Q: What does rev-vdW-DF2 give for bare TiN(111), ending in Ti?
A: The d-band centre of top-layer Ti relative to the Fermi level is 1.06 eV.

Task: estimate the rev-vdW-DF2 result for the Fe(C5H5)2 crystal (molecular crystal, space group P21/c, Z = 2 in the primitive cell).
Answer: mean Fe-C bond length 2.039 Å, shortest intermolecular C-H contact 2.74 Å, shortest intermolecular H-H contact 2.30 Å and shortest intermolecular C-C contact 3.50 Å

Q: What does DFT-r2SCAN give for a vacant Si site near the interface between a pseudomorphic Si0.75Ge0.25 layer and its Si(001) substrate (3.4 Å into the Si from interface 1, at a site bonded to 4 Si, Fermi level at the VBM of Si0.75Ge0.25, against Si) (remark: one site in one model; not checked against measurements)?
A: The formation energy (charge +2) is 4.44 eV, the formation energy (charge +1) is 4.18 eV, the formation energy (charge -1) is 4.29 eV and the formation energy (charge -2) is 4.69 eV.

Q: What does r2SCAN+rVV10 give for the ligand transfer F* + Al(CH3)3 → CH3* + AlF(CH3)2, which hands CH3 to a top Al atom (originally bonded to 5 F) on 5-fold site of α-AlF3(01-12) (surface area of 1.92 nm² per cell) (remark: not checked against measurements)?
A: The adsorption energy before reaction (negative if bound) is -1.95 eV and the reaction energy (from the separated reactants to the separated products) is 0.71 eV.

Q: What does DFT-r2SCAN give for Sc3Rh5B2 in P4/mbm (crystal structure from r2SCAN)?
A: The ballistic conductance per area (across the (001) plane) is 0.568 ×10¹⁵ S/m², the ballistic conductance per area (across the (100) plane) is 0.298 ×10¹⁵ S/m², the ballistic conductance per area (across the (110) plane) is 0.272 ×10¹⁵ S/m², the ballistic conductance per area (across the (101) plane) is 0.560 ×10¹⁵ S/m² and the ballistic conductance per area (across the (111) plane) is 0.552 ×10¹⁵ S/m².

Q: What does RPBE give for a sulfur vacancy paired with nitrogen on the sulfur site in 2H-MoS2 (2H polytype, at the measured lattice, charge +1, C3v symmetry, local vibrational mode: the highest of 2, 2-fold degenerate) (remark: the structure may be metastable in r2SCAN)?
A: The harmonic wavenumber is 686 cm-1.

Task: estimate the HSE06-D3(BJ)//r2SCAN+rVV10 result for the reaction C3H7Cl2Si* + H* → C3H8 + Cl2Si* at a full inhibitor layer of trichloro(propyl)silane (bound by Si(nPr)Cl3 + H* → SiC3H7Cl2* + HCl; 2.7 per nm²) on a-Al2O3 (7.2 OH/nm²) (A = 1.11 nm² per cell) (remark: r2SCAN+rVV10 missed its lab check on layers' densities and losses; one patch of a glass that a learned potential made; the slab has a lower form).
Answer: reaction energy (to the adsorbed products) 2.43 eV, reaction energy (to the separated products) 2.49 eV and desorption energy of the gaseous product 0.06 eV

Task: estimate the one-shot HSE06 on r2SCAN+rVV10 orbitals and geometries result for a freestanding (111)-oriented nonpolar Pbcn ZrO2 thin film with a thickness of 4 cation layers (orientation given in the axes of a 5.0 × 5.6 × 5.2 Å cell, both faces clean) (remark: not checked against measurements; the Pbcn crystal isn't quite a minimum; it may have no barrier to the lower form; only metastable; the k-mesh can miss a band edge).
Answer: ionisation energy (mean of both faces) 7.80 eV, electron affinity (mean of both faces) 2.14 eV and calculated band gap (counting any surface states) 5.66 eV

Task: estimate the LAK on r2SCAN geometries result for an O atom (bonded to 4 In; to 3 In without the defect; 2.56 Å from the defect) at an O vacancy holding two H (charge 0; as two H on metals; the missing O was bonded to 3 In; nearest metals In at 2.0 Å, In at 2.1 Å, In at 2.3 Å, In at 2.8 Å and In at 3.3 Å) in amorphous In-Zn oxide (In:Zn = 5:1) (remark: such values missed their lab check; a learned potential made the glass).
Answer: quadrupole coupling C_Q of ¹⁷O 2.60 MHz

Task: estimate the ωB97M-V//PBE0-D3(BJ) result for the gas-phase reaction Ti(iBu)(NMe2)3 → TiH(NMe2)3 + Me2C=CH2 (remark: not checked against measurements).
Answer: reaction enthalpy at 298 K 101.4 kJ/mol, Gibbs energy of reaction at 298 K and 1 bar 50 kJ/mol, Gibbs energy of reaction at 500 K and 1 bar 13 kJ/mol and Gibbs energy of reaction at 700 K and 1 bar -25 kJ/mol

Task: estimate the G0W0@r2SCAN + r2SCAN relaxation energies result for hydrogen in an interstitial position in Cu2O in Pn-3m (remark: spin-orbit coupling matters here, and is left out; the carriers probably lie mostly on the host's atoms; a doubtful quasiparticle; not converged with the cell's size; not checked against measurements).
Answer: transition level above valence band (0/-1) 1.35 eV

Task: estimate the r2SCAN+rVV10 result for orthorhombic antipolar HfO2 (space group No. 61, Pbca) containing erbium on 12.5% of its cation sites and charge-balancing oxygen vacancies on 3.12% of its O sites (relaxed lattice parameters and positions (zero stress), one Hf28Er4O62 SQS, no configurational averaging) (remark: not checked against measurements; 4f levels left out).
Answer: calculated band gap (counting any defect levels) 4.33 eV

Q: What does DFT-HSE06 give for a vacancy of As next to a vacancy of B in cubic BAs in F-43m (in its lowest form at each charge) (remark: not checked against measurements)?
A: The lowest principal value of the elastic dipole (positive if it expands the crystal) (charge 0) is -8.3 eV, the middle principal value of the elastic dipole (positive if it expands the crystal) (charge 0) is -8.3 eV and the highest principal value of the elastic dipole (positive if it expands the crystal) (charge 0) is 1.9 eV.

Task: estimate the r2SCAN on r2SCAN+rVV10 geometries result for one Ar atom in amorphous silicon oxyfluoride (SiOF) whose F atomic fraction is 7% (represented by Si36F8O68) (energetically preferred site in one glass model, centered 3 Å from the nearest atom of the unperturbed network, closest approach Ar–F at 3.08 Å) (remark: not checked against measurements; the glass is a bond-switching model).
Answer: solution energy (from the free gas, negative if bound) -0.06 eV

Task: estimate the r2SCAN+rVV10 result for SiH(NMe2)3 adsorbed on a free sheet of graphene (molecular adsorbate, areal density 0.77 nm⁻²).
Answer: deformation energy of the surface 0.00 eV, deformation energy of the adsorbate 0.01 eV, interaction energy of the deformed adsorbate and surface -0.57 eV and nonlocal dispersion term of the adsorption energy -0.41 eV

Task: estimate the ωB97M-V/SMD//B3LYP-D4 with no outer waters result for the aqueous conversion of [Cu(NH2OH)(H2O)3]⁺ (roughly seesaw, singlet, ligand bound by 1 amine N, protonated at O on N) to [Cu(NH2OH)(H2O)]⁺ (linear, singlet, ligand bound by 1 amine N, protonated at O on N) (balanced by liquid water; ligand, in any protonation state: hydroxylamine) (remark: not checked against measurements).
Answer: standard Gibbs energy change at 25 °C -4.3 kJ/mol

Task: estimate the optB88-vdW//r2SCAN+rVV10 result for the reaction [C2H5O]* + Ru(dmbd)(CO)3 → [C2H5O]Ru(dmbd)(CO)2* + CO (Ru(dmbd)(CO)3 = tricarbonyl(2,3-dimethylbutadiene)ruthenium) at a full inhibitor layer of ethanol (bound by EtOH → C2H5O* + ½ H2; 5.7 per nm²), less one molecule per cell, on clean ruthenium (0001) surface (A = 1.57 nm² per cell) (remark: not checked against measurements).
Answer: reaction energy (from the separated reactants to the adsorbed products) -1.01 eV and reaction energy (from the separated reactants to the separated products) 0.08 eV

Task: estimate the dielectric-dependent range-separated hybrid r2SCAN result for S_P substitutional impurity in free-standing 2D black phosphorus (phosphorene) (remark: such values missed their lab check).
Answer: transition level above valence band (+1/0) 0.54 eV, transition level below conduction band (+1/0) 1.62 eV, transition level relative to the vacuum level (+1/0) -5.22 eV, transition level above valence band (0/-1) 1.79 eV, transition level below conduction band (0/-1) 0.36 eV and transition level relative to the vacuum level (0/-1) -3.97 eV

Q: What does r2SCAN+SOC + Boltzmann transport with a constant mean free path give for Mo2RuB2 in Pnnm (r²SCAN meta-GGA geometry, axes labelled b, a, c from longest to shortest) (remark: the same calculation in r2SCAN missed its lab check; the mean Hall coefficient's sign depends on the scattering that is assumed; so anisotropic that a polycrystal's value can lie far from the mean)?
A: The ordinary weak-field Hall coefficient at 295 K (negative if electron-like) (field along a) is -1.89 ×10⁻¹⁰ m³/C, the ordinary weak-field Hall coefficient at 295 K (negative if electron-like) (field along b) is 1.40 ×10⁻¹⁰ m³/C, the ordinary weak-field Hall coefficient at 295 K (negative if electron-like) (field along c) is 0.804 ×10⁻¹⁰ m³/C and the ordinary weak-field Hall coefficient at 295 K (negative if electron-like) (averaged over directions) is 0.105 ×10⁻¹⁰ m³/C.

Q: What does r2SCAN+rVV10 give for the reaction O-H* + SiMe3Cl → O-SiMe2Cl* + CH4 (first ligand exchange) on amorphous SiO2 with 4.1 OH per nm² (1.45 nm² cell) (remark: one patch of a glass that a learned potential made)?
A: The Bader charge of the reacting O atom at the transition state is -1.57 e, the Bader charge of the reacting H atom at the transition state is 0.56 e, the Bader charge of the reacting Si atom at the transition state is 2.96 e and the Bader charge of the reacting C atom at the transition state is -0.66 e.

Task: estimate the LAK with a full core hole on r2SCAN geometries result for an O atom (neighbours In at 2.07 Å (which has 5 O), In at 2.14 Å (6 O), In at 2.17 Å (6 O)) in amorphous InGaZnO4 (defect-free quenched configuration #8, spectral broadening 1 eV, measured ZnO peak used as the energy calibration standard) (remark: not checked against measurements; a learned potential made the glass).
Answer: peak cross-section of the O K-edge absorption (1st of 2 peaks) 1.00 Mb and peak cross-section of the O K-edge absorption (2nd of 2 peaks) 0.77 Mb

Task: estimate the LAK on r2SCAN geometries result for an O atom (bonded to 2 In and 1 Ga; 1.62 Å from the defect) at interstitial H (charge -1; as a hydroxyl; nearest metals In at 2.4 Å, In at 2.5 Å, In at 2.6 Å, Ga at 2.9 Å and In at 2.9 Å) in amorphous In-Ga oxide (In:Ga = 3:1) (remark: such values missed their lab check; a learned potential made the glass; it may ionize in a larger cell; metals trap two of the electrons, and in HSE06 such forms are almost never as stable as charge +1).
Answer: quadrupole coupling C_Q of ¹⁷O 3.62 MHz

Task: estimate the DFT-HSE06 result for interstitial O in hexagonal La2O3 in P-3m1 (charge +1, spin 1/2, about Ci symmetry, nucleus: La with 7 O at 2.28 to 2.73 Å, 2.55 Å from the atom with the most spin, mean of 2 alike) (remark: this charge is never the stable one; the isotropic part lacks core polarization).
Answer: isotropic ¹³⁹La hyperfine coupling a 17.1 MHz and axial ¹³⁹La hyperfine coupling b (A∥ = a + 2b) 20.7 MHz

Q: What does PBE0-D3(BJ) give for the gas-phase reaction Ru(OAc)2 → Ru(OAc) + OAc (remark: not checked against measurements)?
A: The bond dissociation enthalpy at 298 K is 439.2 kJ/mol and the reaction entropy at 298 K and 1 bar is 210 J/(mol K).

Q: What does ωB97M-V//ωB97X-D3(BJ) give for gaseous FeI2(CO)3 (name: tricarbonyldiiodoiron) (remark: a ground state's spin is unsure)?
A: The electronic energy of the singlet relative to the triplet is 0.07 eV and the electronic energy of the quintet relative to the triplet is 0.08 eV.

Task: estimate the r2SCAN-D4//ωB97X-D3(BJ) result for H atom loss from gaseous VH4 to form VH3 (remark: not checked against measurements).
Answer: bond dissociation energy at 0 K 1.80 eV

Task: estimate the a collision-limit estimate on ωB97M-V//PBE0-D3(BJ) result for the gas-phase reaction Nb(NtBu)Br3 → Nb(NtBu)Br2 + Br (remark: not checked against measurements).
Answer: log10 of an upper bound on the high-pressure rate constant in s⁻¹ (200 °C) -21.6, log10 of an upper bound on the high-pressure rate constant in s⁻¹ (300 °C) -14.7 and log10 of an upper bound on the high-pressure rate constant in s⁻¹ (400 °C) -9.7

Q: What does ωB97X-D3(BJ) give for gaseous [(GaI3)2]⁺ (doublet, rearranged, cation of: gallium triiodide dimer)?
A: The Ga-Ga distance is 3.243 Å and the shortest Ga-I distance is 2.416 Å.

Task: estimate the RPBE//rev-vdW-DF2 result for carbon adatom layer on the Ti5Si3(0001) surface exposing both silicon and titanium (in-plane cell area 1.44 nm²) (remark: not checked against measurements; the surface itself rearranges; its magnetic state may differ from rev-vdW-DF2's; the program warned about an electronic state).
Answer: mean formation energy per adsorbate (4.2 per nm², against CH4(g) and H2(g)) 0.64 eV and mean formation energy per adsorbate (8.3 per nm², against CH4(g) and H2(g)) 1.38 eV

Task: estimate the r2SCAN ΔSCF on r2SCAN+rVV10 geometries result for a Br atom (bonded to 3 Ir of the surface) of adsorbed atomic Br on adsorbate-free Ir(111) (at a coverage of 0.98/nm²) (remark: not checked against measurements).
Answer: core-level Br 3d5/2 binding-energy shift (relative to Br bonded to H in gaseous HBr, after adding the adsorbate-free surface's work function) -2.53 eV, initial-state part of the Br 3d5/2 shift (relative to Br bonded to H in gaseous HBr, after adding the adsorbate-free surface's work function) 1.75 eV and final-state (screening) part of the Br 3d5/2 shift (relative to Br bonded to H in gaseous HBr, after adding the adsorbate-free surface's work function) -4.28 eV

Task: estimate the scalar-relativistic LDA result for an isolated pair of neutral Cu and Lu atoms (lowest electronic state found, classical scattering by the repulsive part of the potential, by centre-of-mass energy) (remark: not checked against measurements).
Answer: momentum-transfer cross section (at 100 eV) 4.05 Å², momentum-transfer cross section (at 300 eV) 2.64 Å², momentum-transfer cross section (at 1000 eV) 1.55 Å² and momentum-transfer cross section (at 3000 eV) 0.873 Å²

Q: What does LAK on r2SCAN geometries give for an O atom (bonded to 1 In, 2 Ga and 1 Zn; 2.42 Å from the defect) at interstitial H (charge -1; as H on metal; nearest metals Ga at 1.7 Å, Zn at 1.7 Å, In at 3.0 Å, Ga at 3.0 Å and In at 3.2 Å) in amorphous mixed oxide of indium, gallium and zinc in the atomic proportions 2:2:1 (remark: such values missed their lab check; a learned potential made the glass; usually not the lowest form at this charge; includes a lasting rearrangement of the glass; the sign means little, as η is near 1)?
A: The quadrupole coupling C_Q of ¹⁷O is 2.85 MHz.